r2SCAN+rVV10 run on Co_4 on NH-terminated TiN(111), NH filling every site of the next N layer, lowest flat-lying form (remark: an idealized termination) finished: min. d(Co–Co), intracluster = 2.46 Å, minimum distance to surface N atoms = 1.86 Å, Σq_Bader over the cluster atoms = 1.80 e, μ_spin(cluster), Hirshfeld = 1.9 Bohr magnetons, adhesion energy relative to the free cluster frozen in its supported geometry (positive = bound) = 7.86 eV
r2SCAN+rVV10 run on hydroxylated (-111) surface of monoclinic HfO₂ with 2.3 terminal OH/nm² and 2.3 bridging OH/nm², band of the bend of NH bonded to C and Hf (mixed with the bend of CH bonded to two C; C-C stretch of CH bonded to two C; the higher in wavenumber of 2 such; one mode per cell) at the reacting site after the step OH* + aniline → NHPh* + H2O, 1.3 nm² cell (remark: the product may have lower forms) finished: fraction of the band's vibrational character from the assigned motion = 65 %
HISS run on SiO₂ on Si₀.₇₅Ge₀.₂₅(001) pseudomorphic to Si, Si dangling bond (backed by two Si and one Ge, a model of the Pb1 centre) near the interface, 1.0 Å into the Si0.75Ge0.25 from interface 1, total charge +1, reaction: Si-H + H on an anion → bare Si + H2 (remark: one path at one site in one model; the H2 is bound to the site; the reactants have a lower arrangement; the same calculation in HSE06 missed its lab check) finished: reactant-state energy relative to the separated neutral dangling bond, H₂ gas molecule and hole at the top of the Si₀.₇₅Ge₀.₂₅ valence band = -0.07 eV
rev-vdW-DF2 run on adlayer of acac on Sc/Si-terminated ScSi(010) (axes c < a < b), 1.16 nm² cell, acac: acetylacetonate (remark: the program warned about an electronic state; may be far too high, as forms that rebuild the surface were set aside) finished: eΦ at an adsorbate coverage of 4.3 per nm² = 3.53 eV, average net Bader charge on each adsorbate at 4.3 nm^-2 = -0.77 e
ωB97M-V/SMD//B3LYP-D4 run on aqueous In–As oxidation reaction between H₂O₂ and the In(OH)₂(H₂O)–AsH₂ molecular cluster model of InAs, 3 further explicit waters, etchant at 1 mol/L, multistep oxidation (remark: this method missed its lab check; probably too high, as this functional overestimates saddles with a long O-O bond; includes the metal's uptake of water; the metal may hold too few waters) finished: electronic energy of the first transition state relative to the separated reactants (As-O forms, O-O breaks and 2 H transfers) = 59.6 kJ/mol
optB88-vdW//rev-vdW-DF2 run on surface-bound CO on silicon-terminated Mo₃Si(110) (remark: the same calculation in rev-vdW-DF2 missed its lab check) finished: ΔE_ads (negative for stable adsorption) = -1.66 eV, ΔE_form with CH₄, H₂O and H₂ gases as the energy reference = 0.98 eV
scalar-relativistic Hartree-Fock run on an isolated pair of neutral Ni and Pt atoms, lowest electronic state found, relative to the separate atoms (remark: not checked against measurements; lacks spin-orbit coupling, which matters here) finished: interaction energy ΔE_int at 1 Å = 158.8 eV, interaction energy ΔE_int at 1.1 Å = 100.0 eV, interaction energy ΔE_int at 1.2 Å = 64.08 eV, interaction energy ΔE_int at 1.3 Å = 41.73 eV, interaction energy ΔE_int at 1.4 Å = 27.02 eV, interaction energy ΔE_int at 1.5 Å = 17.59 eV
ωB97M-V//ωB97X-D3(BJ) run on gas-phase dissociation GaMe3(AsH3)⁺ → GaMe2(AsH3) + CH3⁺ (remark: not checked against measurements) finished: D(0 K) = 4.96 eV
r²SCAN run on α-Al2O3 (R-3c), Mg on Al's site next to a vacancy of O, charge -1 (remark: the vacancy's electrons may be shared out unevenly) finished: net atomic charge from Bader analysis for one O atom 2.7 Å from the center of the defect = -1.71 e, q_Bader(O) averaged over 2 atoms 2.9 Å from the defect center = -1.69 e, q_Bader(O) averaged over 2 atoms 3.0 Å from the defect center = -1.67 e, net atomic charge from Bader analysis for one Al atom 3.1 Å from the center of the defect = 2.51 e, net atomic charge from Bader analysis for one Al atom 3.2 Å from the center of the defect = 2.51 e, net atomic charge from Bader analysis for one O atom 3.3 Å from the center of the defect = -1.70 e
PBEsol + Boltzmann transport with a constant mean free path run on MoPt2-type WPt₂, r2SCAN structure, axes a < b < c (remark: not checked against measurements) finished: transverse orbital magnetoresistance Δρ/ρ at Bλ = 100 T nm (averaged over three axes) = 0.62 %, transverse orbital magnetoresistance Δρ/ρ at Bλ = 1000 T nm (averaged over three axes) = 25 %, longitudinal orbital magnetoresistance Δρ/ρ at Bℓ = 100 T nm, averaged over three axes = 0.34 %, longitudinal orbital magnetoresistance Δρ/ρ at Bℓ = 1000 T nm, averaged over three axes = 12 %
r2SCAN+rVV10 run on free-standing (100) slab of nonpolar orthorhombic (Pbcn) Hf₀.₅Zr₀.₅O₂ with 6 cation layers, indexed on a 4.9 × 5.7 × 5.2 Å cell, Hf and Zr in alternate planes, bare (remark: this method missed its lab check) finished: percent change in the distance between cation planes 1 and 2 with respect to the bulk (counting inward from each surface and averaging the two) = -0.9 %, percent change in the distance between cation planes 2 and 3 with respect to the bulk (counting inward from each surface and averaging the two) = 0.4 %, percent change in the distance between cation planes 3 and 4 with respect to the bulk (counting inward from each surface and averaging the two) = -0.2 %
rev-vdW-DF2 run on *HCHO → *CH₂ + *O on the Al/Rh-terminated RhAl(110) facet (remark: not checked against measurements) finished: reaction energy E_rxn, non-interacting separate adsorbates = -0.38 eV
r2SCAN+rVV10//rev-vdW-DF2 run on splitting of an adsorbed CO species into atomic C and atomic O, both adsorbed on Ir(111) (remark: the same calculation in rev-vdW-DF2 missed its lab check) finished: activation energy from the adsorbed reactant = 3.24 eV, Ea,app (from the gas-phase reactant) = 0.82 eV
HSE06 run on substrate-free 1L 2H-MoTe₂ with one C adatom (remark: the same atoms are lower as another defect; such sites, shapes and spins missed their lab check) finished: h_C above the outer atomic plane (q = +1) = 0.02 Å, q_Bader(C), charge state +1 = -1.24 e, total spin magnetisation (q = 0) = 2 Bohr magnetons, shortest C–Mo bond length, charge state 0 = 2.07 Å, q_Bader(C), charge state 0 = -1.25 e, shortest C–Mo bond length, charge state -1 = 2.05 Å
DLPNO-CCSD(T)/CBS//B3LYP-D4 plus ωB97M-V/SMD solvation run on aqueous cleavage of the Si-C bond of Si(OH)3-C2H5 (a cluster model of a low-k film, as made or after a plasma) by HF, 3 further explicit waters, etchant at 1 mol/L, associative path (remark: this method missed its lab check) finished: relative Gibbs energy of the pre-reactive complex (25 °C, separated reactants as zero) = 24.4 kJ/mol, Gibbs free energy of the first transition state (Si-F bond formation and H transfer) relative to the separated reactants at 25 °C = 82.6 kJ/mol, ΔG(INT) vs. separated reactants (adduct, 25 °C) = 71.9 kJ/mol, free energy of the second transition state (Si–C bond breaking and hydrogen transfer) relative to the isolated reactants at 25 °C = 171.3 kJ/mol, Gibbs free energy change from the separated reactants to the product complex at 25 °C = -105.3 kJ/mol
LAK ΔSCF on r2SCAN geometries run on orthorhombic-phase Hf₀.₅Zr₀.₅O₂ with TiN(111) top and bottom electrodes, Ti atom (bonded to 3 N at 2.05 to 2.08 Å and 1 O at 2.24 Å; in the electrode's outer plane that the polarization points away from) in a stack (remark: atoms' shifts narrowly missed their lab check; one small model of the interface; the stack's own moments are left out) finished: EB(Ti 2p3/2) relative to EF, calibrated to one measured peak = 454.43 eV, relative Ti 2p binding energy (mean line inside the electrode set to zero) = -0.56 eV